Computed values

Task: estimate the r2SCAN result for a (11-20) film of ScMoC2 (about 8 Å thick (on the ordered crystal's own axes), with Y for the outermost Sc).
Answer: magnetic moment per atom 0.14 μB/atom

Q: What does LDA give for AlAu5Mn in #123?
A: The magnetic moment per atom is 0.63 μB/atom.

Q: What does HISS give for the (110) surface of Gd3CuO6 in P-1 (11.8 Å film)?
A: The magnetic moment per atom is 2.10 μB/atom.

Task: estimate the PBEsol+SOC result for a (001)-oriented Fe3Pt4Ti2 surface in #12 (slab thickness = 7.7 Å).
Answer: magnetic moment per atom 0.95 μB/atom

Task: estimate the r2SCAN result for the (001) surface of VCr2Pt8 in Immm (11.5 Å film).
Answer: magnetic moment per atom 0.63 μB/atom

Q: What does HISS give for a (100) slab of AgPd2Ti2 (roughly 15 angstroms thick, using the ordered phase's crystallographic axes, outermost palladium atoms replaced by gold)?
A: The magnetic moment per atom is 0.47 μB/atom.

Q: What does HSE06 give for the (11-20) surface of Rh2Co3Ni in P3m1 (6.4 Å film)?
A: The magnetic moment per atom is 1.57 μB/atom.

Q: What does HSE06 give for CrIr2Rh in #119?
A: The magnetic moment per atom is 0.69 μB/atom.

Task: estimate the r2SCAN result for Co3InSc2 in #194 (remark: doubtful).
Answer: magnetic moment per atom 0.65 μB/atom

Task: estimate the HSE06 result for HfMnO4 in #13 (remark: not the ground state).
Answer: magnetic moment per atom 0.50 μB/atom

Task: estimate the N12 result for Co3Ni6Pd in #11.
Answer: magnetic moment per atom 0.87 μB/atom

Q: What does LDA give for a (11-20)-oriented Al4Ir2RhTi surface in #166 (slab thickness = 10.7 Å) (remark: not the ground state)?
A: The magnetic moment per atom is 0.04 μB/atom.

Q: What does r2SCAN give for a (001)-oriented F6MnTi surface in #225 (slab thickness = 7.9 Å)?
A: The magnetic moment per atom is 0.62 μB/atom.

Task: estimate the PBEsol result for a (10-11)-oriented Fe6HfSn6 surface in #191 (slab thickness = 4.1 Å) (remark: not the ground state).
Answer: magnetic moment per atom 1.19 μB/atom

Q: What does r2SCAN give for a (10-10)-oriented Cl6LiRb2Ti surface in #164 (slab thickness = 18.1 Å)?
A: The magnetic moment per atom is 0.10 μB/atom.

Q: What does HSE06 give for a (11-20)-oriented Cl6GeKV surface in #149 (slab thickness = 9.8 Å)?
A: The magnetic moment per atom is 0.22 μB/atom.